cubic VCu3 [#225] by N12 → formation energy 0.22 eV/atom
tetragonal Nb2CoZn [#123] by RPA@r2SCAN → formation energy -0.03 eV/atom
Co3Pd5 [P4/mmm] by hybrid DFT (HSE06) (remark: doubtful: it includes the strain energy of another functional's geometry) → formation energy -0.31 eV/atom
tetragonal Cs2Sr2PAs [#99] by DFT (PBEsol) → formation energy -0.78 eV/atom
monoclinic NaLiRu2Se6 [#5] by MACE-MPA-0 (machine-learned potential) → formation energy -0.40 eV/atom
rhombohedral W6Cu7 [#166] by DFT (LDA) (remark: doubtful: it includes the strain energy of another functional's geometry) → formation energy 0.23 eV/atom
tetragonal HfTiMn2Cu8Ga4 [#139] by PET-OMat-S (machine-learned potential) → formation energy -0.14 eV/atom
monoclinic SrTiNiAs2 [#5] by MACE-MPA-0 (machine-learned potential) → formation energy -0.79 eV/atom
orthorhombic AgCu2 [#63] by DFT (PBEsol) → formation energy 0.09 eV/atom
tetragonal NiAu8 [#139] by MACE-MPA-0 (machine-learned potential) → formation energy 0.04 eV/atom
tetragonal HfZrTi2V2Ru2 [#115] by DFT (r2SCAN) (remark: not the ground state; doubtful) → formation energy -0.39 eV/atom
hexagonal Hf2TaB6 [#191] by DFT (PBEsol) → formation energy -0.96 eV/atom
rhombohedral SnGeBi4Se8 [#160] by AM05 (remark: doubtful: it includes the strain energy of another functional's geometry) → formation energy -0.28 eV/atom
Cs2N3Cl [P4/mbm] by PBEsol+D3(BJ) → formation energy -1.10 eV/atom
orthorhombic MnIrBi3 [#65] by MACE-MPA-0 (machine-learned potential) (remark: doubtful: it relaxed to a cell whose proportions differ from the given one's by over 8%) → formation energy -0.03 eV/atom
Au3Ga [Pnma] by PET-OMat-S (machine-learned potential) → formation energy -0.12 eV/atom
Cu2UF6 [P321] by DFT (PBEsol) → formation energy -2.21 eV/atom
FeAu2Ga [Fm-3m] by DFT (LDA) (remark: not the ground state) → formation energy 0.08 eV/atom
tetragonal Na4UO5 [#87] by DFT (r2SCAN) → formation energy -2.53 eV/atom [lab value: formation enthalpy = -2457 kJ/mol (298.15 K, solution calorimetry)]
PdCu2In2 [R-3m] by optB88-vdW → formation energy -0.11 eV/atom
tetragonal In4AsSb3 [#121] by AM05 → formation energy -0.14 eV/atom
tetragonal Sr2RhCoN [#123] by DFT (r2SCAN) → formation energy -0.23 eV/atom
tetragonal Ta2W2Co [#139] by optB88-vdW (remark: not the ground state; doubtful: it includes the strain energy of another functional's geometry) → formation energy -0.07 eV/atom
CaAs4 [P21/c] by hybrid DFT (HSE06) → formation energy -0.50 eV/atom